Calculated properties

aluminium nitride, substitutional titanium on the aluminum site adjacent to substitutional carbon on the nitrogen site, charge 0, atom: Ti with 1 C at 1.90 Å and 3 N at 1.96 Å, part of the defect / HSE06 ΔSCF on r2SCAN geometries (remark: such values missed their lab check, which had only other elements) / Ti 2p binding energy minus that of titanium substituting for aluminum in charge state +1 -1.64 eV
hydroxylated α-cristobalite SiO2(101) (single silanols, 4.9 OH/nm²), band of the Si-O stretch of O bonded to Hf and Si (mixed with the Hf-O stretch of O bonded to Hf and Si; motion of the slab's own bonds; one mode per cell) at the reacting site after the step O-HfCl3* + glycol → O-HfCl2(OCH2CH2OH)* + HCl (earlier: HfCl4 binds at O-H and loses Cl as HCl), cell area 1.6 nm² / r2SCAN+rVV10 (remark: the product may have lower forms) / average interatomic distance in the bonds that stretch 1.613 Å / Cartesian spring constant between the bonded atoms along the internuclear axis 24.8 eV/Å² / proportion of the band due to the named motion 48 %
Ru on the Sc site at the coincidence interface between Al3Sc(111) and Ta-terminated TaN(0001) in the WC structure, one solute atom per 0.87 nm², with TaN strained -1.6% and -1.6% to fit a 1:4 surface-cell match at 0° rotation / RPBE (remark: the same calculation in r2SCAN missed its lab check; an idealized interface, with no sites tried inside the TaN; the conductor would break within itself first) / ΔW_sep per solute atom (Rice-Wang), solute on the Al3Sc fracture surface, negative for embrittlement -0.08 eV
the reaction Si2Cl6* → 2 SiCl3* on Ni-terminated δ-Ni2Si(100) (axes b < a < c) precovered with 1.9 CH2CHCH2 per nm², 1.05 nm² cell / optB88-vdW//rev-vdW-DF2 (remark: the same calculation in rev-vdW-DF2 missed its lab check on clean surfaces' barriers; the barrier may be too high, as the path starts above the reactants' lowest state; the layer rearranges into a higher form than its reference, and a lower one may exist) / ETS − EIS, with the adsorbed reactant as initial state 1.40 eV / ETS − E(gas-phase reactant) 0.23 eV
gas-phase reaction Hf(NCO)(OMe)3 → Hf(OMe)3 + NCO / a collision-limit estimate on r2SCAN-D4//PBE0-D3(BJ) (remark: not checked against measurements) / log10 k∞ (s⁻¹), upper bound, 200 °C -37.0 / log10 k∞ (s⁻¹), upper bound, 300 °C -27.1 / log10 k∞ (s⁻¹), upper bound, 400 °C -20.1
rhodium aluminide [Pm-3m, #221], Ar(i) diffusion, argon pressure of 1 bar, dilute limit assumed, ignoring compound formation / r2SCAN + harmonic transition-state theory (remark: not checked against measurements; the small cell strains the interstitial, raising its energy; the small cell strains the saddle, raising its energy; a lower path may have been missed) / log10 permeability in atoms/(m·s) at 100 °C -168.9 / log10 permeability in atoms/(m·s) at 400 °C -86.7 / log10 permeability in atoms/(m·s) at 800 °C -48.6
TiSi2 [Cmcm], B trapped at a vacancy of Si, the lowest of the inequivalent Si sites, B next to 2 Si and 6 Ti, including the vacancy's formation, B taken from α-rhombohedral B, removed Si referred to the pure element / r2SCAN+rVV10 on rescaled r2SCAN geometries (remark: not checked against measurements) / heat of solution without zero-point correction 0.35 eV
titanium monosilicide [Pnma, #62], vacancy-assisted scandium migration, Ti-site substitution plus Ti vacancy, b < c < a cell convention / optB86b-vdW on r2SCAN geometries (remark: the same calculation in r2SCAN missed its lab check) / extrinsic diffusion activation energy (fixed vacancy concentration) 3.10 eV
Cu(dmap)2 + OH → Cu(CH3N(CH2)CH2CH(CH3)O)(dmap) + H2O in the gas phase, dmap: 1-dimethylamino-2-propoxide / ωB97X-D3(BJ) / S(products) − S(reactants) at 298 K and 1 bar 3.7 J/(mol K) / reaction zero-point energy change ΔE_ZPE 2.3 kJ/mol
splitting of adsorbed CH2N into adsorbed HCN and one hydrogen adatom on the Al-terminated (001) face of theta-phase CuAl2 precovered with nitrogen at an areal density of 8.2 atoms/nm², surface cell area 1.46 nm² / RPBE//rev-vdW-DF2 (remark: the surface itself rearranges; the layer rearranges into a higher form than its reference, and a lower one may exist; the layer has a lower arrangement that the search missed; the search may have missed a lower arrangement of the layer; may include a further rebuilding of the surface) / ETS − EIS, with the adsorbed reactant as initial state 1.21 eV
Sn_B-doped cubic BN (F-43m) at 1.56% B-site occupancy (1.3×10^21 cm^-3), periodically repeated neutral dopants, lattice constants fixed at the undoped r2SCAN values, no SOC / LAK on r2SCAN geometries (remark: the same calculation in HSE06 missed its lab check) / calculated doping-induced band gap change between the host-like band edges -0.122 eV
InAlP2, P-4m2 phase, with 6.25% of P replaced by S (1.4 × 10^21 cm^-3), ordered alloy supercell, periodic charge-neutral doping, pristine r2SCAN lattice constants, SOC not included / LAK on r2SCAN geometries (remark: not checked against measurements) / energy of the conduction-band valley at fractional position 0.21 along the Γ→Z line relative to the conduction-band minimum, undoped host 0.137 eV / change on doping in the energy of the conduction valley at 0.21 of the way from Γ to Z relative to the band edge -0.011 eV / energy of the R conduction valley above the CBM, undoped host 0.324 eV / change on doping of the conduction-band valley energy at R relative to EC -0.098 eV
ordered Hf0.5Zr0.5O2 [Pc, #7], missing oxygen atom adjacent to substitutional scandium on the hafnium site, polar orthorhombic phase, Hf and Zr in alternate (001) planes, charge 0, spin 1/2, on the O site with 2 Hf and 1 Zr at a mean 2.11 Å, about C1 symmetry, nucleus: Hf with 6 O at 2.02 to 2.22 Å, 3.61 Å from the atom with the most spin / DD-PBE0 on HSE06 geometries / Voronoi atomic spin population ρ 0.153 electrons
Al2O3 on Si(001), Al atom (bonded to 4 O at 1.74 to 1.84 Å; 2.8 Å from the defect's centre; 2.8 Å into the amorphous Al2O3 from the interface) at an O vacancy (charge +2; 4.3 Å into the amorphous Al2O3 from the interface) in a stack / DFT-HSE06 (remark: one small model of the interface; includes a wider rearrangement of the stack; an unsure alignment) / IAO-derived net atomic charge q(Al) in the ground state 1.37 e
cadmium(II) selenide [P63mc, #186], Sb on Se's site at the I2 stacking fault on (0001), net charge -1, measured from its energy in the bulk on whichever side of the polar fault is lower in energy / PBEsol on rescaled r2SCAN geometries (VASP) (remark: not checked against measurements; uncertain by about 0.01 eV from the potential step across the fault) / relative defect energy ΔE at a cubic (k) site 0.4 Å from the fault mid-plane towards the anion-polar face 0.007 eV / E_site at d = 3.1 Å from the fault center (cation-face side, cubic layer) -0.006 eV
single Fe adatom on the Ta(110) surface, not reacted with the substrate / r2SCAN+rVV10 (remark: this method missed its lab check) / adatom adsorption energy vs. free atom, sign chosen so that positive means bound 4.36 eV